bare, distorted (100) surface of cubic TaN, surface Ta atom (bonded to 5 N, and to 2 C of the adsorbate; 0.6 Å below the adsorbate-free surface's top heavy atom; one of 2 alike) beside intact adsorbed pyridine, coverage 0.65 per nm²
functional: r2SCAN+rVV10
remark: the thin slab distorts; the surface is metastable, as it has a lower form
shortest Ta–N bond length: 2.19 angstrom
longest Ta-N bond distance: 2.33 angstrom
min. Ta-C bond length (C in adsorbate): 2.63 angstrom
largest Ta(surface)–C(adsorbate) bond distance: 2.67 angstrom